Simulation summary

compound; system; theory; remark; ¹¹⁵In quadrupole coupling C_Q (eQV_zz/h) [MHz]; asymmetry parameter of the nuclear quadrupole interaction
amorphous InGaZnO4 of low density (5.53 g/cm³); In atom (bonded to 5 O at 2.05 to 2.27 Å), defect-free, quenched sample 4; r²SCAN; "such values missed their lab check, which had only other elements; a learned potential made the glass; the sign means little, as η is near 1"; 236; 0.98